Calculated properties

| Crystal | Space group | Case | Method | Remark | Result |
|---|---|---|---|---|---|
| alpha-GaN | - | N_Ga defect, charge -1, spin 1/2, about Cs symmetry, nucleus: N with 1 N at 1.46 Å and 3 Ga at 1.98 to 2.14 Å, 1.46 Å from the atom with the most spin, mean of 2 alike | HSE06 | - | isotropic hyperfine parameter A_iso of ¹⁴N -1.33 MHz; nitrogen-14 anisotropic hyperfine parameter (A∥ − a)/2 3.38 MHz; ¹⁴N quadrupole coupling constant e²qQ/h 3.59 MHz; EFG asymmetry (Vxx − Vyy)/Vzz 0.27; net unpaired spin inside the atomic Voronoi polyhedron 0.057 electrons; PAW-sphere p spin population of the atom 0.024 electrons |
| beta-Si₃N₄ | P6₃/m, hexagonal | P_Si defect, charge 0, spin 1/2, about C1 symmetry, nucleus: N with 1 P at 1.69 Å and 2 Si at 1.74 to 1.75 Å, 1.69 Å from the atom with the most spin | PBEsol on HSE06 geometries | this charge is never the stable one | isotropic hyperfine parameter A_iso of ¹⁴N 20.4 MHz; nitrogen-14 anisotropic hyperfine parameter (A∥ − a)/2 2.47 MHz; ¹⁴N quadrupole coupling constant e²qQ/h -2.98 MHz; net unpaired spin inside the atomic Voronoi polyhedron 0.066 electrons |
| 2H-AlN | - | Si_N defect, charge +1, spin 1, about Cs symmetry, nucleus: N with 4 Al at 1.87 to 1.91 Å, 3.14 Å from the atom with the most spin, mean of 2 alike | DD-PBE0 on HSE06 geometries | - | isotropic hyperfine parameter A_iso of ¹⁴N 6.20 MHz; nitrogen-14 anisotropic hyperfine parameter (A∥ − a)/2 2.05 MHz; ¹⁴N quadrupole coupling constant e²qQ/h 0.26 MHz; net unpaired spin inside the atomic Voronoi polyhedron 0.076 electrons |
| hexagonal BN | - | V_B defect, at the measured lattice, charge -2, spin 1/2, about Cs symmetry, nucleus: N with 2 B at 1.39 to 1.40 Å, with the most spin, mean of 2 alike | DD-PBE0 on HSE06 geometries | - | isotropic hyperfine parameter A_iso of ¹⁴N 101 MHz; nitrogen-14 anisotropic hyperfine parameter (A∥ − a)/2 22.1 MHz; net unpaired spin inside the atomic Voronoi polyhedron 0.447 electrons |
| Si2N2O | Cmc21 | Al on Si's site next to a vacancy of O, charge 0, spin 1/2, about C1 symmetry, nucleus: N with 3 Si at 1.71 to 1.74 Å, 1.71 Å from the atom with the most spin, the 3rd highest in isotropic coupling's size of 3 such | PBEsol on HSE06 geometries | this charge is never the stable one | isotropic hyperfine parameter A_iso of ¹⁴N 16.0 MHz; nitrogen-14 anisotropic hyperfine parameter (A∥ − a)/2 3.69 MHz; ¹⁴N quadrupole coupling constant e²qQ/h -1.90 MHz; net unpaired spin inside the atomic Voronoi polyhedron 0.074 electrons |
| wurtzite ZnO | P6₃mc, hexagonal | Znᵢ-N_O associate, charge +2, spin 1/2, about C1 symmetry, nucleus: N with 5 Zn at 1.97 to 2.20 Å, part of the defect and with the most spin | HSE06 | - | isotropic hyperfine parameter A_iso of ¹⁴N 23.4 MHz; nitrogen-14 anisotropic hyperfine parameter (A∥ − a)/2 33.4 MHz; ¹⁴N quadrupole coupling constant e²qQ/h 4.89 MHz; EFG asymmetry (Vxx − Vyy)/Vzz 0.10; net unpaired spin inside the atomic Voronoi polyhedron 0.730 electrons; integrated s spin density inside the atomic PAW sphere 0.018 electrons |